According to PBEsol, dititanium nitride (R-3m, #166) has a calculated bandgap of 0.00 eV.